Relaxed structures from a DFT study of Al(CH3)2 adsorbed on Al-terminated RuAl(100) precovered with 2.5 (EtCp) per nm²

They can include metastable forms and reference structures, such as a clean host or a free molecule. Learned potentials proposed many of the starting structures, and made any amorphous part.

A slab (Al73C30H42Ru54), relaxed in rev-vdW-DF2 with the first 72 atoms held:
199
Lattice="12.6974 0 0 0 12.6974 0 0 0 27.5" pbc="T T F"
Al 0 0 6
Al 4.233 0 6
Al 8.465 0 6
Al 2.116 2.116 6
Al 6.349 2.116 6
Al 10.581 2.116 6
Al 0 4.233 6
Al 4.233 4.233 6
Al 8.465 4.233 6
Al 2.116 6.349 6
Al 6.349 6.349 6
Al 10.581 6.349 6
Al 0 8.465 6
Al 4.233 8.465 6
Al 8.465 8.465 6
Al 2.116 10.581 6
Al 6.349 10.581 6
Al 10.581 10.581 6
Ru 2.116 0 7.496
Ru 6.349 0 7.496
Ru 10.581 0 7.496
Ru 0 2.116 7.496
Ru 4.233 2.116 7.496
Ru 8.465 2.116 7.496
Ru 2.116 4.233 7.496
Ru 6.349 4.233 7.496
Ru 10.581 4.233 7.496
Ru 0 6.349 7.496
Ru 4.233 6.349 7.496
Ru 8.465 6.349 7.496
Ru 2.116 8.465 7.496
Ru 6.349 8.465 7.496
Ru 10.581 8.465 7.496
Ru 0 10.581 7.496
Ru 4.233 10.581 7.496
Ru 8.465 10.581 7.496
Al 0 0 8.993
Al 4.233 0 8.993
Al 8.465 0 8.993
Al 2.116 2.116 8.993
Al 6.349 2.116 8.993
Al 10.581 2.116 8.993
Al 0 4.233 8.993
Al 4.233 4.233 8.993
Al 8.465 4.233 8.993
Al 2.116 6.349 8.993
Al 6.349 6.349 8.993
Al 10.581 6.349 8.993
Al 0 8.465 8.993
Al 4.233 8.465 8.993
Al 8.465 8.465 8.993
Al 2.116 10.581 8.993
Al 6.349 10.581 8.993
Al 10.581 10.581 8.993
Ru 2.116 0 10.489
Ru 6.349 0 10.489
Ru 10.581 0 10.489
Ru 0 2.116 10.489
Ru 4.233 2.116 10.489
Ru 8.465 2.116 10.489
Ru 2.116 4.233 10.489
Ru 6.349 4.233 10.489
Ru 10.581 4.233 10.489
Ru 0 6.349 10.489
Ru 4.233 6.349 10.489
Ru 8.465 6.349 10.489
Ru 2.116 8.465 10.489
Ru 6.349 8.465 10.489
Ru 10.581 8.465 10.489
Ru 0 10.581 10.489
Ru 4.233 10.581 10.489
Ru 8.465 10.581 10.489
Al 6.361 6.345 11.928
Al 12.694 0.023 11.958
Al 2.115 2.116 11.961
Al 6.348 2.083 11.987
Al 10.583 2.099 11.967
Al 0.025 4.237 11.974
Al 4.233 4.206 11.954
Al 8.458 4.224 11.955
Al 2.087 6.343 11.957
Al 10.59 6.372 11.977
Al 12.692 8.434 11.965
Al 4.228 8.498 11.959
Al 8.476 8.476 11.962
Al 2.149 10.575 11.966
Al 6.335 10.618 12.023
Al 10.543 10.585 11.975
Al 4.268 12.681 12.018
Al 8.44 12.693 12.009
Ru 10.586 4.238 13.405
Ru 4.224 6.349 13.408
Ru 12.694 10.573 13.39
Ru 10.626 0.024 13.533
Ru 4.235 2.114 13.531
Ru 8.485 2.134 13.503
Ru 12.675 2.105 13.537
Ru 2.113 4.241 13.525
Ru 6.379 4.251 13.504
Ru 8.465 6.311 13.495
Ru 6.334 8.442 13.475
Ru 2.102 8.472 13.478
Ru 10.611 8.455 13.529
Ru 2.095 12.66 13.479
Ru 0.001 6.366 13.562
Ru 4.196 10.551 13.612
Ru 8.461 10.599 13.563
Ru 6.327 12.68 13.908
Al 2.096 2.099 14.727
Al 8.483 8.431 14.711
Al 6.37 2.231 14.796
Al 4.246 4.291 14.774
Al 12.662 4.25 14.85
Al 2.161 6.378 14.817
Al 6.309 6.354 14.755
Al 10.626 10.589 14.844
Al 8.613 0.054 14.871
Al 4.201 8.368 14.862
Al 6.325 10.4 14.906
Al 4.069 12.694 14.926
Al 10.589 2.204 14.967
Al 8.528 4.23 14.992
Al 10.563 6.297 14.952
Al 0.011 8.508 14.966
Al 2.04 10.539 14.982
Al 0.031 12.625 14.962
Al 6.542 12.426 16.478
C 9.447 4.239 16.834
H 6.462 9.349 16.755
C 1.128 10.515 16.831
H 9.392 0.355 16.856
C 10.419 3.024 16.922
C 10.386 5.487 16.876
C 0.15 9.297 16.916
C 0.196 11.771 16.884
C 6.469 10.385 17.139
H 2.174 0.926 17.17
H 0.36 1.93 17.152
C 2.926 6.975 17.188
C 4.193 7.653 17.233
H 10.097 8.278 17.164
C 11.568 11.235 17.244
C 8.36 0.293 17.251
C 11.724 3.58 17.323
H 2.403 4.814 17.287
C 11.709 4.956 17.259
C 4.572 5.392 17.347
C 3.167 5.589 17.262
H 1.959 7.467 17.26
H 7.184 7.574 17.258
C 11.541 9.861 17.308
C 5.21 6.654 17.389
H 3.738 11.496 17.412
C 3.21 0.949 17.501
H 5.086 4.442 17.488
H 12.559 5.585 17.549
H 10.025 6.282 17.547
H 4.298 8.701 17.517
C 4.049 12.531 17.547
H 8.157 1.314 17.608
H 10.078 2.219 17.586
H 0.473 8.5 17.604
H 10.734 11.858 17.572
H 0.531 12.536 17.601
H 8.762 4.244 17.706
H 7.401 10.426 17.726
H 1.813 10.51 17.701
H 7.172 5.887 17.761
H 5.614 10.411 17.831
C 0.136 2.738 17.872
C 6.626 6.841 17.869
C 10.408 9.062 17.879
C 3.899 2.076 18.024
H 1.052 3.343 17.978
H 9.534 9.722 18.025
C 5.329 0.282 18.104
H 3.471 3.07 18.13
H 8.45 12.321 18.125
C 5.177 1.688 18.413
H 6.722 3.193 18.388
H 5.883 12.35 18.813
H 11.62 1.431 19.142
C 6.21 2.527 19.111
H 11.611 7.686 19.085
C 12.485 2.106 19.228
C 10.787 8.402 19.213
C 6.67 7.292 19.338
H 7.001 1.867 19.506
H 6.19 8.274 19.46
H 0.637 1.52 19.61
H 9.932 7.852 19.634
H 7.709 7.37 19.692
H 4.884 4.084 19.891
H 11.105 9.159 19.947
H 12.238 2.882 19.968
H 6.139 6.573 19.979
C 5.639 3.373 20.255
H 6.437 3.951 20.744
H 5.163 2.732 21.011

A slab (Al73C30H42Ru54), relaxed in rev-vdW-DF2 with the first 72 atoms held:
199
Lattice="12.6974 0 0 0 12.6974 0 0 0 27.5" pbc="T T F"
Al 0 0 6
Al 4.233 0 6
Al 8.465 0 6
Al 2.116 2.116 6
Al 6.349 2.116 6
Al 10.581 2.116 6
Al 0 4.233 6
Al 4.233 4.233 6
Al 8.465 4.233 6
Al 2.116 6.349 6
Al 6.349 6.349 6
Al 10.581 6.349 6
Al 0 8.465 6
Al 4.233 8.465 6
Al 8.465 8.465 6
Al 2.116 10.581 6
Al 6.349 10.581 6
Al 10.581 10.581 6
Ru 2.116 0 7.496
Ru 6.349 0 7.496
Ru 10.581 0 7.496
Ru 0 2.116 7.496
Ru 4.233 2.116 7.496
Ru 8.465 2.116 7.496
Ru 2.116 4.233 7.496
Ru 6.349 4.233 7.496
Ru 10.581 4.233 7.496
Ru 0 6.349 7.496
Ru 4.233 6.349 7.496
Ru 8.465 6.349 7.496
Ru 2.116 8.465 7.496
Ru 6.349 8.465 7.496
Ru 10.581 8.465 7.496
Ru 0 10.581 7.496
Ru 4.233 10.581 7.496
Ru 8.465 10.581 7.496
Al 0 0 8.993
Al 4.233 0 8.993
Al 8.465 0 8.993
Al 2.116 2.116 8.993
Al 6.349 2.116 8.993
Al 10.581 2.116 8.993
Al 0 4.233 8.993
Al 4.233 4.233 8.993
Al 8.465 4.233 8.993
Al 2.116 6.349 8.993
Al 6.349 6.349 8.993
Al 10.581 6.349 8.993
Al 0 8.465 8.993
Al 4.233 8.465 8.993
Al 8.465 8.465 8.993
Al 2.116 10.581 8.993
Al 6.349 10.581 8.993
Al 10.581 10.581 8.993
Ru 2.116 0 10.489
Ru 6.349 0 10.489
Ru 10.581 0 10.489
Ru 0 2.116 10.489
Ru 4.233 2.116 10.489
Ru 8.465 2.116 10.489
Ru 2.116 4.233 10.489
Ru 6.349 4.233 10.489
Ru 10.581 4.233 10.489
Ru 0 6.349 10.489
Ru 4.233 6.349 10.489
Ru 8.465 6.349 10.489
Ru 2.116 8.465 10.489
Ru 6.349 8.465 10.489
Ru 10.581 8.465 10.489
Ru 0 10.581 10.489
Ru 4.233 10.581 10.489
Ru 8.465 10.581 10.489
Al 0.001 4.227 11.95
Al 10.6 6.349 11.93
Al 4.222 0.015 11.953
Al 2.113 2.108 11.966
Al 6.35 2.127 11.957
Al 10.587 2.088 11.987
Al 4.243 4.236 11.977
Al 8.455 4.211 11.951
Al 6.325 6.338 11.96
Al 2.129 6.359 11.971
Al 4.224 8.422 11.966
Al 0.014 8.475 11.961
Al 8.464 8.495 11.955
Al 2.077 10.589 11.971
Al 6.38 10.58 11.96
Al 10.571 10.623 12.018
Al 8.5 12.686 12.012
Al 12.673 12.692 12.001
Ru 8.47 6.352 13.415
Ru 4.228 10.566 13.384
Ru 2.154 0.017 13.539
Ru 0.013 2.111 13.52
Ru 4.216 2.083 13.516
Ru 8.47 2.117 13.518
Ru 2.131 4.22 13.475
Ru 6.331 4.245 13.547
Ru 10.591 4.263 13.507
Ru 12.686 6.338 13.528
Ru 2.153 8.481 13.538
Ru 6.339 8.475 13.459
Ru 10.568 8.454 13.475
Ru 6.321 12.673 13.467
Ru 4.263 6.354 13.596
Ru 8.433 10.567 13.584
Ru 12.693 10.597 13.557
Ru 10.55 12.696 13.92
Al 6.331 2.099 14.724
Al 0.015 8.46 14.729
Al 10.587 2.242 14.807
Al 0.05 4.219 14.777
Al 8.457 4.276 14.765
Al 2.122 6.327 14.763
Al 6.433 6.389 14.838
Al 10.524 6.385 14.786
Al 8.419 8.402 14.842
Al 0.128 0.019 14.855
Al 8.285 0.012 14.923
Al 2.138 2.158 14.935
Al 4.195 4.2 14.858
Al 10.549 10.425 14.895
Al 2.169 10.6 14.869
Al 6.282 10.56 14.946
Al 4.29 8.513 14.951
Al 4.259 12.609 14.961
Al 10.696 12.434 16.53
H 10.844 9.393 16.748
C 5.409 10.559 16.81
H 0.78 0.165 16.944
C 4.55 9.27 16.92
C 4.365 11.734 16.857
C 2.297 2.479 17.116
H 11.138 4.813 17.136
C 7.21 6.744 17.113
C 8.148 7.835 17.139
C 10.492 10.378 17.097
H 7.633 11.681 17.14
H 6.312 1.298 17.224
H 6.134 6.874 17.222
H 2.095 7.895 17.199
C 3.073 11.059 17.201
C 3.522 3.221 17.336
H 7.855 8.873 17.318
C 12.471 0.197 17.403
H 2.246 1.419 17.378
H 4.517 2.777 17.395
H 0.17 3.169 17.422
C 1.233 3.411 17.412
C 7.929 5.551 17.367
C 9.421 7.269 17.425
C 3.226 9.693 17.355
H 0.421 9.787 17.416
C 8.059 12.648 17.409
H 7.49 4.557 17.45
C 9.3 5.869 17.547
H 4.99 8.473 17.539
H 9.468 10.225 17.461
C 7.327 1.131 17.593
H 4.074 6.497 17.603
H 10.332 7.825 17.628
H 2.197 11.6 17.564
H 4.623 12.502 17.609
C 3.21 4.537 17.692
C 1.784 4.657 17.702
H 6.079 10.619 17.689
H 12.384 1.215 17.808
H 1.224 5.564 17.936
C 2.236 8.725 17.923
C 10.411 4.947 17.963
H 5.205 5.185 17.973
H 11.144 10.562 17.965
C 9.328 0.126 18.123
H 9.989 3.947 18.139
C 4.189 5.558 18.172
C 0.882 9.308 18.294
H 12.551 12.198 18.257
C 8.074 2.027 18.399
H 7.728 3.002 18.737
H 0.196 8.528 18.658
H 9.735 12.003 18.724
C 9.277 1.419 18.756
H 2.706 8.259 18.808
H 11.673 6.406 18.985
H 0.973 10.071 19.083
H 11.074 2.512 19.24
C 11.166 5.451 19.199
H 11.938 4.734 19.516
C 10.3 1.903 19.742
C 4.049 5.847 19.673
H 3.038 6.206 19.917
H 10.479 5.623 20.041
H 4.773 6.612 19.993
H 10.842 1.029 20.141
H 4.227 4.935 20.261
H 9.184 3.609 20.535
C 9.699 2.707 20.897
H 8.963 2.104 21.448
H 10.481 3.029 21.6

A slab (Al73C30H42Ru54), relaxed in rev-vdW-DF2 with the first 72 atoms held:
199
Lattice="12.6974 0 0 0 12.6974 0 0 0 27.5" pbc="T T F"
Al 0 0 6
Al 4.233 0 6
Al 8.465 0 6
Al 2.116 2.116 6
Al 6.349 2.116 6
Al 10.581 2.116 6
Al 0 4.233 6
Al 4.233 4.233 6
Al 8.465 4.233 6
Al 2.116 6.349 6
Al 6.349 6.349 6
Al 10.581 6.349 6
Al 0 8.465 6
Al 4.233 8.465 6
Al 8.465 8.465 6
Al 2.116 10.581 6
Al 6.349 10.581 6
Al 10.581 10.581 6
Ru 2.116 0 7.496
Ru 6.349 0 7.496
Ru 10.581 0 7.496
Ru 0 2.116 7.496
Ru 4.233 2.116 7.496
Ru 8.465 2.116 7.496
Ru 2.116 4.233 7.496
Ru 6.349 4.233 7.496
Ru 10.581 4.233 7.496
Ru 0 6.349 7.496
Ru 4.233 6.349 7.496
Ru 8.465 6.349 7.496
Ru 2.116 8.465 7.496
Ru 6.349 8.465 7.496
Ru 10.581 8.465 7.496
Ru 0 10.581 7.496
Ru 4.233 10.581 7.496
Ru 8.465 10.581 7.496
Al 0 0 8.993
Al 4.233 0 8.993
Al 8.465 0 8.993
Al 2.116 2.116 8.993
Al 6.349 2.116 8.993
Al 10.581 2.116 8.993
Al 0 4.233 8.993
Al 4.233 4.233 8.993
Al 8.465 4.233 8.993
Al 2.116 6.349 8.993
Al 6.349 6.349 8.993
Al 10.581 6.349 8.993
Al 0 8.465 8.993
Al 4.233 8.465 8.993
Al 8.465 8.465 8.993
Al 2.116 10.581 8.993
Al 6.349 10.581 8.993
Al 10.581 10.581 8.993
Ru 2.116 0 10.489
Ru 6.349 0 10.489
Ru 10.581 0 10.489
Ru 0 2.116 10.489
Ru 4.233 2.116 10.489
Ru 8.465 2.116 10.489
Ru 2.116 4.233 10.489
Ru 6.349 4.233 10.489
Ru 10.581 4.233 10.489
Ru 0 6.349 10.489
Ru 4.233 6.349 10.489
Ru 8.465 6.349 10.489
Ru 2.116 8.465 10.489
Ru 6.349 8.465 10.489
Ru 10.581 8.465 10.489
Ru 0 10.581 10.489
Ru 4.233 10.581 10.489
Ru 8.465 10.581 10.489
Al 6.328 2.132 11.942
Al -0.001 8.446 11.943
Al 0.004 0.02 11.966
Al 2.098 2.092 11.98
Al 10.613 2.122 11.968
Al 4.249 4.239 11.969
Al 12.674 4.219 11.97
Al 8.464 4.258 11.977
Al 10.58 6.345 11.97
Al 2.123 6.362 11.963
Al 6.358 6.38 12.004
Al 4.261 8.465 11.998
Al 8.435 8.467 12.001
Al 2.134 10.587 11.958
Al 6.358 10.555 11.989
Al 10.563 10.587 11.957
Al 4.221 12.689 11.96
Al 8.469 12.662 11.957
Ru 8.469 2.101 13.387
Ru 2.106 4.227 13.398
Ru 12.691 10.592 13.433
Ru 2.089 0.031 13.546
Ru 6.372 0.049 13.482
Ru 10.572 0.028 13.487
Ru 4.229 2.133 13.492
Ru 6.34 4.224 13.519
Ru 10.588 4.203 13.512
Ru 0.03 6.33 13.538
Ru 4.234 6.335 13.509
Ru 2.099 8.434 13.511
Ru 10.601 8.482 13.501
Ru 4.219 10.573 13.536
Ru 12.676 2.091 13.574
Ru 8.457 6.322 13.551
Ru 8.507 10.614 13.572
Ru 6.338 8.457 13.847
Al 4.234 0.025 14.735
Al 6.378 2.147 14.845
Al 10.593 6.327 14.751
Al 0.007 8.497 14.766
Al 8.572 8.454 14.805
Al 2.058 10.585 14.754
Al 6.366 10.709 14.753
Al 8.488 4.145 14.923
Al 0.028 4.2 14.878
Al 6.335 6.21 14.931
Al 2.155 6.253 14.947
Al 4.084 8.442 14.892
Al 10.661 10.636 14.863
Al 12.661 12.644 14.914
Al 8.488 0.076 14.973
Al 10.525 2.106 15.002
Al 2.124 2.183 14.957
Al 4.186 4.21 14.955
Al 6.126 8.307 16.48
C 9.56 2.101 16.841
C 2.262 3.014 16.85
C 3.292 4.196 16.807
H 3.085 8.41 16.843
C 8.582 0.88 16.923
C 8.618 3.35 16.858
C 2.417 5.472 16.924
H 9.155 9.167 17.026
H 7.215 5.694 17.108
C 4.13 8.614 17.143
C 11.283 11.099 17.145
H 2.421 0.175 17.171
C 7.285 2.824 17.197
C 0.966 3.657 17.208
C 6.329 6.347 17.172
C 12.325 12.115 17.177
H 5.922 12.452 17.213
C 7.256 1.446 17.263
C 1.093 5.027 17.346
H 5.426 5.734 17.314
H 12.625 6.826 17.313
H 10.22 11.315 17.269
H 12.116 0.471 17.39
C 11.898 9.858 17.424
H 6.928 10.614 17.437
H 0.073 3.107 17.528
H 6.424 3.447 17.462
H 8.959 4.165 17.519
H 2.845 6.287 17.524
H 11.382 8.903 17.524
H 4.143 9.658 17.49
C 0.849 11.457 17.526
H 8.901 0.09 17.623
H 2.548 2.235 17.575
C 0.586 10.072 17.611
H 5.176 1.268 17.748
H 10.234 2.116 17.72
H 3.985 4.122 17.669
C 6.1 0.664 17.82
C 8.383 8.947 17.769
C 7.081 9.607 17.848
H 1.319 9.308 17.874
C 2.129 12.125 17.93
H 11.805 5.424 18.035
C 0.08 5.94 17.96
H 4.279 7.952 18.013
H 2.94 11.378 17.962
H 6.483 6.856 18.15
H 10.182 6.972 18.203
C 8.553 8.146 18.891
C 6.544 9.234 19.138
C 9.719 7.247 19.166
C 2.015 0.114 19.301
C 6.335 0.259 19.284
H 1.237 0.892 19.288
H 1.507 6.929 19.291
H 8.593 5.394 19.448
C 0.543 6.404 19.352
H 7.232 12.329 19.388
H 5.593 9.575 19.544
H 2.967 0.591 19.579
H 10.486 7.817 19.721
C 7.413 8.337 19.737
H 5.478 12.383 19.671
H 12.512 7.09 19.805
H 6.466 1.152 19.913
H 0.673 5.542 20.024
C 9.377 5.979 19.953
H 10.262 5.334 20.065
H 1.751 12.083 20.081
H 7.242 7.83 20.685
H 9.015 6.22 20.963

A slab (Al73C30H42Ru54), relaxed in rev-vdW-DF2 with the first 72 atoms held:
199
Lattice="12.6974 0 0 0 12.6974 0 0 0 27.5" pbc="T T F"
Al 0 0 6
Al 4.233 0 6
Al 8.465 0 6
Al 2.116 2.116 6
Al 6.349 2.116 6
Al 10.581 2.116 6
Al 0 4.233 6
Al 4.233 4.233 6
Al 8.465 4.233 6
Al 2.116 6.349 6
Al 6.349 6.349 6
Al 10.581 6.349 6
Al 0 8.465 6
Al 4.233 8.465 6
Al 8.465 8.465 6
Al 2.116 10.581 6
Al 6.349 10.581 6
Al 10.581 10.581 6
Ru 2.116 0 7.496
Ru 6.349 0 7.496
Ru 10.581 0 7.496
Ru 0 2.116 7.496
Ru 4.233 2.116 7.496
Ru 8.465 2.116 7.496
Ru 2.116 4.233 7.496
Ru 6.349 4.233 7.496
Ru 10.581 4.233 7.496
Ru 0 6.349 7.496
Ru 4.233 6.349 7.496
Ru 8.465 6.349 7.496
Ru 2.116 8.465 7.496
Ru 6.349 8.465 7.496
Ru 10.581 8.465 7.496
Ru 0 10.581 7.496
Ru 4.233 10.581 7.496
Ru 8.465 10.581 7.496
Al 0 0 8.993
Al 4.233 0 8.993
Al 8.465 0 8.993
Al 2.116 2.116 8.993
Al 6.349 2.116 8.993
Al 10.581 2.116 8.993
Al 0 4.233 8.993
Al 4.233 4.233 8.993
Al 8.465 4.233 8.993
Al 2.116 6.349 8.993
Al 6.349 6.349 8.993
Al 10.581 6.349 8.993
Al 0 8.465 8.993
Al 4.233 8.465 8.993
Al 8.465 8.465 8.993
Al 2.116 10.581 8.993
Al 6.349 10.581 8.993
Al 10.581 10.581 8.993
Ru 2.116 0 10.489
Ru 6.349 0 10.489
Ru 10.581 0 10.489
Ru 0 2.116 10.489
Ru 4.233 2.116 10.489
Ru 8.465 2.116 10.489
Ru 2.116 4.233 10.489
Ru 6.349 4.233 10.489
Ru 10.581 4.233 10.489
Ru 0 6.349 10.489
Ru 4.233 6.349 10.489
Ru 8.465 6.349 10.489
Ru 2.116 8.465 10.489
Ru 6.349 8.465 10.489
Ru 10.581 8.465 10.489
Ru 0 10.581 10.489
Ru 4.233 10.581 10.489
Ru 8.465 10.581 10.489
Al 12.694 0.018 11.938
Al 6.359 6.346 11.944
Al 8.426 0.005 12
Al 2.118 2.109 11.963
Al 6.355 2.086 12.005
Al 10.579 2.123 11.963
Al 4.257 4.218 11.964
Al 8.457 4.22 11.974
Al 12.674 4.232 11.969
Al 2.1 6.368 11.96
Al 10.597 6.351 11.972
Al -0.001 8.439 11.952
Al 4.226 8.48 11.954
Al 8.469 8.475 11.955
Al 2.146 10.579 11.958
Al 6.355 10.62 12.011
Al 10.554 10.57 11.954
Al 4.261 12.691 12.008
Ru 2.12 4.245 13.399
Ru 12.69 10.576 13.416
Ru 2.072 0.037 13.497
Ru 4.225 2.122 13.506
Ru 6.344 4.248 13.535
Ru 10.578 4.246 13.502
Ru 4.221 6.328 13.463
Ru 8.49 6.335 13.497
Ru 2.106 8.427 13.523
Ru 6.354 8.47 13.493
Ru 10.586 8.463 13.509
Ru 10.601 12.679 13.471
Ru 0.024 2.104 13.555
Ru 8.452 2.14 13.562
Ru 0.002 6.35 13.561
Ru 4.24 10.586 13.558
Ru 8.482 10.579 13.569
Ru 6.326 12.68 13.946
Al 10.592 2.105 14.733
Al 6.34 6.36 14.727
Al 4.222 8.427 14.738
Al 2.067 10.575 14.726
Al 8.589 0.012 14.815
Al 0.045 4.239 14.816
Al 8.489 8.428 14.759
Al 12.691 8.504 14.79
Al 12.693 12.624 14.839
Al 4.03 0.024 14.88
Al 6.317 2.25 14.885
Al 4.201 4.242 14.943
Al 8.473 4.289 14.915
Al 10.581 6.358 14.906
Al 6.373 10.444 14.948
Al 10.657 10.57 14.87
Al 2.142 2.241 14.964
Al 2.139 6.276 14.961
Al 5.979 0.195 16.528
H 2.891 0.258 16.709
C 3.381 4.27 16.804
C 2.429 3.045 16.927
H 6.277 3.09 16.896
C 2.431 5.503 16.887
H 10.854 4.033 16.969
C 11.2 10.825 17.042
C 10.113 4.809 17.127
C 3.89 12.656 17.067
C 8.716 4.606 17.248
C 10.377 6.191 17.248
H 6.183 6.783 17.235
H 2.227 8.592 17.247
H 10.136 11.021 17.195
C 12.209 11.848 17.15
H 11.993 0.215 17.254
C 6.306 2.068 17.323
H 7.286 8.606 17.265
H 5.056 10.029 17.264
H 12.308 2.097 17.389
H 8.259 3.639 17.445
C 1.161 4.957 17.393
H 11.368 6.616 17.401
C 11.84 9.59 17.374
H 3.783 11.628 17.438
H 2.846 2.232 17.533
C 1.163 3.581 17.458
H 2.834 6.335 17.489
H 11.331 8.634 17.481
C 0.721 11.223 17.513
C 8.119 5.873 17.601
C 9.133 6.827 17.593
C 0.507 9.824 17.64
C 6.043 10.392 17.551
H 4.089 4.279 17.655
C 7.196 9.616 17.654
H 1.65 11.739 17.735
H 7.276 1.986 17.836
H 6.135 5.104 17.759
H 0.337 5.566 17.77
H 4.047 0.628 17.926
C 6.665 6.054 17.928
H 9.044 7.878 17.851
H 9.329 0.998 18.007
H 5.512 2.111 18.088
C 0.117 2.743 18.134
C 1.524 8.808 18.076
C 6.327 11.67 18.208
H 1.011 7.854 18.281
C 8.183 10.332 18.386
H 12.038 3.399 18.558
H 9.166 9.953 18.662
C 7.665 11.574 18.744
H 5.571 12.165 18.828
H 1.423 1.142 18.87
C 9.521 0.622 19.028
H 10.368 12.623 18.967
H 2.899 10.157 19.117
C 0.694 1.868 19.255
C 2.329 9.235 19.308
C 6.402 6.529 19.363
H 5.321 6.627 19.547
H 6.872 7.505 19.553
H 3.049 8.453 19.593
C 8.282 12.631 19.615
H 9.827 1.477 19.651
H 7.514 0.691 19.842
H 12.594 1.303 19.76
H 1.204 2.492 20.005
H 6.812 5.807 20.084
H 1.667 9.426 20.167
H 8.56 12.178 20.583
